DFT results

The (100) surface of NaLiAsPN4 [I-4] (12.4 Å film) was studied in PET-MAD-S 1.6 (machine-learned potential), where its surface energy equals 1.9 J/m².

Within LDA, the (001) face of body-centered cubic Mo (7.9 Å thin film) (remark: doubtful: it includes the strain energy of another functional's geometry) is found to have a surface energy of 3.8 J/m². Experiment gives Mo (bcc, Im-3m) a mean surface energy of 2.2 J/m².

The (100) face of B3Sb2As [Imm2, No. 44] (3.6 Å thin film) was studied in r2SCAN, where its surface energy equals 1.0 J/m².

The (111) face of AuCu3-type YSn3 (5.4 Å thin film) was studied in PW91 (remark: doubtful: it includes the strain energy of another functional's geometry), where its surface energy equals 0.5 J/m².

The (10-10) face of NiAs-type NiTe (3.4 Å thin film) was studied in LDA (remark: doubtful: it includes the strain energy of another functional's geometry), where its surface energy equals 0.8 J/m².

Within LDA, the (100) face of β-Ga2O3 [C2/m, No. 12] (17.9 Å thin film) (remark: doubtful: it includes the strain energy of another functional's geometry) is found to have a surface energy of 0.8 J/m².

Within rigid-ion Morse (force field), the (001) face of ScAlO3 perovskite (9.9 Å thin film) is found to have a surface energy of 2.3 J/m².

Within PBE, the (100) face of CuSn4AuBi4 [C2, No. 5] (6.6 Å thin film) is found to have a surface energy of 0.3 J/m².

Within LAK, the (10-10) face of Hf3Sb2S3 [P-62m, No. 189] (18.8 Å thin film) (remark: doubtful: it includes the strain energy of another functional's geometry) is found to have a surface energy of 1.0 J/m².

The (10-10) face of delta-AuSn [P6_3/mmc, No. 194] (18.8 Å thin film) was studied in PBE (remark: doubtful: it includes the strain energy of another functional's geometry), where its surface energy equals 0.5 J/m².

Within PBE, the (11-20) surface of Mg4SiGe [R-3m] (6.8 Å film) is found to have a surface energy of 0.8 J/m².

The (010) face of TiSnO4 [Cmmm, No. 65] (10.0 Å thin film) was studied in PBE (remark: doubtful: it includes the strain energy of another functional's geometry), where its surface energy equals 0.7 J/m².